| Formula | Case | Theory | Remark | Result |
|---|---|---|---|---|
| free-standing β-Ga₂O₃ (-201) slab (C2/m phase) with 6 cation layers | indices based on a 12.2 × 3.0 × 5.8 Å unit cell, 2×1 supercell, coverage of 2 NH₃ per 45 Å² on each side | PBEsol on r2SCAN+rVV10 geometries | not checked against measurements; sensitive to the arrangement of H | unsigned vacuum potential jump ΔV_vac between opposite faces 0.01 eV |
| self-supporting (001)-cut sheet of tetragonal anatase (I41/amd) TiO₂ made up of 6 layers of cations | 2×2 slab, coverage of 1 H₂O per 57 Å² on each face | r2SCAN on r2SCAN+rVV10 geometries | not checked against measurements; sensitive to the arrangement of H | unsigned vacuum potential jump ΔV_vac between opposite faces 0.00 eV |
| a free-standing (010) film of 6 cation layers cut from antipolar orthorhombic (Pbca) Hf0.5Zr0.5O2 | indexed on a 10.0 × 5.2 × 5.1 Å cell, Hf and Zr in alternate planes, with 5 H2O taken up on each face per 51 Å² cell | r2SCAN on r2SCAN+rVV10 geometries | not checked against measurements; some molecules are loosely bound and turn easily; sensitive to the arrangement of H | unsigned vacuum potential jump ΔV_vac between opposite faces 0.20 eV |
| slab model of the antipolar orthorhombic Pbca ZrO₂ (100) surface (free-standing, 6 cation layers) | H₂O adsorbed on both surfaces at 2 per 27 Å² each, indexed to lattice parameters 10.1, 5.3 and 5.1 Å | r2SCAN on r2SCAN+rVV10 geometries | not checked against measurements; sensitive to the arrangement of H | unsigned vacuum potential jump ΔV_vac between opposite faces 0.00 eV |
| polar o-phase (Pca21) HfO₂ (110) film with 8 layers of metal ions and vacuum on both sides | polar axis along c, 5 H₂O adsorbed on each surface per 36 Å² cell | LDA on r2SCAN+rVV10 geometries | not checked against measurements; some molecules are loosely bound and turn easily; sensitive to the arrangement of H | unsigned vacuum potential jump ΔV_vac between opposite faces 0.22 eV |
| isolated ZnO(10-10) slab of 6 cation planes built from the P6_3mc wurtzite phase | 2×1 slab, coverage of 1 NH₃ per 34 Å² on each face | r2SCAN+rVV10 | not checked against measurements; sensitive to the arrangement of H | unsigned vacuum potential jump ΔV_vac between opposite faces 0.03 eV; ionization energy shift with respect to the bare film (referenced to the bulk band edge, average of both faces) -2.19 eV |
| free-standing (110) film of 10 cation layers cut from zinc blende (F-43m) AlN | indices based on a 4.4 × 4.4 × 4.4 Å unit cell, 2×2 supercell, coverage of 5 H₂O per 54 Å² on each side | PBEsol on r2SCAN+rVV10 geometries | not checked against measurements; sensitive to the arrangement of H | unsigned vacuum potential jump ΔV_vac between opposite faces 0.00 eV |
| isolated Al₂O₃(100) slab of 6 cation layers built from the θ phase (C2/m) | indices based on a 11.8 × 2.9 × 5.6 Å unit cell, 2×1 supercell, coverage of 5 H₂O per 33 Å² on each side | LDA on r2SCAN+rVV10 geometries | not checked against measurements; some molecules are loosely bound and turn easily; sensitive to the arrangement of H | unsigned vacuum potential jump ΔV_vac between opposite faces 0.03 eV |
| isolated slab of 5 cation layers cleaved from bulk Fm-3m fluorite CeO₂ parallel to (111) | each surface carrying 1 added H₂O per 51 Å² | PBEsol on r2SCAN+rVV10 geometries | not checked against measurements; sensitive to the arrangement of H | unsigned vacuum potential jump ΔV_vac between opposite faces 0.01 eV |